{"compound": "pristine (111) facet of Ag", "system": "ordered monolayer of the alkyne C14H26 (R-C≡CH → RCC* + ½ H2, R = dodecyl)", "method": "r²SCAN+rVV10 on rev-vdW-DF2 geometries", "remark": "this kind of calculation missed its lab check", "packing density with the lowest energy per molecule (out of 3.97, 4.63 and 5.56) [molecules/nm²]": 4.63}
{"compound": "CH₂CCHCHCHCCH adsorbate on Rh(100)", "method": "rev-vdW-DF2", "remark": "this method missed its lab check", "adsorption energy (negative if bound) [eV]": -6.59, "formation energy (against CH4(g) and H2(g)) [eV]": 5.07}
{"compound": "gas-phase reaction WF6 + Si(OOH)(OSiH3)3 → W(OOSi(OSiH3)3)F5 + HF", "system": "second reactant: a molecular model of a hydroperoxide; surface modeled: silica", "method": "PW6B95-D3(BJ)//ωB97X-D3(BJ)", "remark": "not checked against measurements; the new group bends back onto the metal, which a surface may not allow", "reaction enthalpy at 298 K [kJ/mol]": -3.1}
{"compound": "clean InAs(001)-β2(2×4)", "system": "reaction PH2C(CH3)3(g) → PHC(CH3)3* + H* (dissociative adsorption) at the two atoms of one dimer (bare As and bare As), the dimer is a top one, 2.96 nm² cell", "method": "rev-vdW-DF2//r²SCAN+rVV10", "remark": "not checked against measurements", "reaction energy (from the separated reactants to the product) [eV]": -0.20}
{"compound": "bond scission of adsorbed BH₂I that gives BHI* and H* on molybdenum (111)", "method": "harmonic transition-state theory on rev-vdW-DF2", "remark": "this method missed its lab check on barriers; the path may rise further; only an estimate, as no saddle converged; a reactant or product has no intact minimum; further bonds break past the saddle", "log10 of the forward rate constant in s⁻¹ (200 °C)": 12.1, "log10 of the forward rate constant in s⁻¹ (300 °C)": 12.2, "log10 of the forward rate constant in s⁻¹ (400 °C)": 12.2, "log10 of the reaction probability per collision from the gas (300 °C)": 0.0}
{"compound": "O-covered Ir(100) at a coverage of 10.2 O atoms/nm², starting from the clean surface", "system": "removal of one surface atom as IrO2(g), in-plane supercell area: 1.18 nm2", "method": "RPBE//r²SCAN+rVV10", "remark": "not checked against measurements; a rebuilt layer, which a real surface needn't reach; an upper bound", "removal energy (at the easiest site found, with any ligands taken from the surface) [eV]": 2.90}
{"compound": "4H-silicon carbide", "system": "silicon–titanium complex (Si_C–Ti_Si), lowest-energy configuration for each charge state", "method": "r2SCAN meta-GGA", "remark": "not checked against measurements", "relaxation volume (charge 0) [Å³]": 19.0, "slope of the formation energy with tensile biaxial strain in the (001) plane (charge 0) [meV/%]": -636, "slope of the formation energy with tensile strain under uniaxial stress along [100] (charge 0) [meV/%]": -254}
{"compound": "zero-bias MIM junction of FE Hf₀.₅Zr₀.₅O₂(001) (Pca2_1) with W(110) on both sides", "system": "10-cation-layer monodomain ordered-alloy film, abrupt interfaces, body-centered cubic tungsten strained to match, cubic fluorite as the polarization reference", "method": "PBEsol on r²SCAN+rVV10 geometries", "remark": "the same calculation in r2SCAN+rVV10 missed its lab check; includes any change in the interface's bonding", "change in the electron barrier on polarization switching (pointing away from the electrode minus toward it) [eV]": -0.45}
{"compound": "2H-tungsten diselenide", "system": "oxygen–hydrogen complex (O_Se–Hᵢ), 2H polytype, at the measured lattice, charge +1, C3v symmetry, local vibrational mode: the highest of 4, mainly a stretch of O-H", "method": "DFT (PBEsol)", "harmonic wavenumber [cm-1]": 3484}
{"compound": "amorphous multicomponent oxide with In, Ga and Zn cations in a mole ratio of 2:1:3", "system": "O atom (bonded to 1 In, 1 Ga and 1 Zn; 3.99 Å from the defect) at two interstitial H from a split H2 (charge 0; as one H on metal and a hydroxyl; the metals nearest to either H are Zn at 1.7 Å, Zn at 1.8 Å, Zn at 2.2 Å, In at 2.6 Å and In at 2.8 Å)", "method": "LAK on r²SCAN geometries", "remark": "such values missed their lab check; a learned potential made the glass", "quadrupole coupling C_Q of ¹⁷O [MHz]": 4.33}
{"compound": "bare (010) surface of NiSi (space group Pnma, b < a and b < c)", "system": "F atom (in C4F5; bonded to C; F-C 1.42 Å; one of 4 alike) of reacted hexafluorobutadiene (split into C4F5 (on Ni and Si) and F (on Si)), surface coverage 0.89 nm⁻²", "method": "RPBE ΔSCF on r²SCAN+rVV10 geometries", "remark": "not checked against measurements; the thin slab distorts; the surface is metastable, as it has a lower form; other products may be lower", "core-level F 1s binding-energy shift (relative to F bonded to C in gaseous C4F6, F-C 1.31 Å, after adding the adsorbate-free surface's work function) [eV]": -4.35}
{"compound": "the gas-phase ligand exchange Sn(CH3)4 + Zn(C2H5)2 → Sn(C2H5)(CH3)3 + Zn(C2H5)(CH3)", "method": "ωB97X-D3(BJ)", "Sn-C distance (reacting bond in the first reactant) [Å]": 2.14, "Sn-C Mayer bond order (reacting bond in the first reactant)": 1.02, "Hirshfeld charge on the Sn in the first reactant [e]": 0.52, "Zn-C distance (reacting bond in the second reactant) [Å]": 1.96, "Zn-C Mayer bond order (reacting bond in the second reactant)": 0.97, "Hirshfeld charge on the Zn in the second reactant [e]": 0.48}
{"compound": "cubic yttrium oxide", "system": "aluminum–fluorine complex (Al_Y–F_O), q = +1, 6-fold coordinated Y site, host Y–O bond lengths 2.25–2.33 Å", "method": "r2SCAN meta-GGA", "remark": "such values missed their lab check, which had only other elements", "initial-state Y 3d binding-energy shift from the perfect crystal (one atom 2.6 Å from the defect's centre) [eV]": 0.49, "initial-state Y 3d binding-energy shift from the perfect crystal (one atom 2.7 Å from the defect's centre, the lower in value of 2 sorts there) [eV]": 0.54, "initial-state Y 3d binding-energy shift from the perfect crystal (one atom 2.7 Å from the defect's centre, the higher in value of 2 sorts there) [eV]": 0.67, "initial-state Y 3d binding-energy shift from the perfect crystal (one atom 4.1 Å from the defect's centre) [eV]": 0.54, "initial-state Y 3d binding-energy shift from the perfect crystal (one atom 4.3 Å from the defect's centre) [eV]": 0.54, "initial-state Y 3d binding-energy shift from the perfect crystal (one atom 4.7 Å from the defect's centre) [eV]": 0.02}
{"compound": "amorphous multicomponent oxide with In, Ga and Zn cations in a mole ratio of 2:1:2", "system": "O atom (bonded to 2 In, 1 Ga and 1 Zn at 1.93 to 2.20 Å), no defects, quench #7", "method": "HSE06 on r²SCAN geometries", "remark": "such values missed their lab check; a learned potential made the glass", "quadrupole coupling C_Q of ¹⁷O [MHz]": -3.53}
{"compound": "copper dialuminide", "space_group": "#140", "system": "randomly placed Ga atoms on Al sites, 24.8 defects per 100 lattice sites, i.e. 37% of the Al sublattice", "method": "r²SCAN on PBEsol geometries", "rough share of the projected density of states at the Fermi level (on Cu) [%]": 43, "rough share of the projected density of states at the Fermi level (on Al) [%]": 22, "rough share of the projected density of states at the Fermi level (on Ga) [%]": 35}
{"compound": "hydroxylated anatase TiO₂(001) surface (4.7 terminal OH/nm²)", "system": "surface Ti atom (bonded to 6 O; 1.5 Å below the adsorbate-free surface's top heavy atom) beside intact adsorbed Hf(NMe2)4, surface coverage 0.78 nm⁻²", "method": "r²SCAN ΔSCF on r²SCAN+rVV10 geometries", "remark": "its lab check passed, but had no case like this; the real surface's full reconstruction is left out; at best metastable, as a reacted form is lower; less sure for a transition metal in a compound", "initial-state part of the Ti 2p3/2 shift (relative to the substrate's own line) [eV]": -0.20}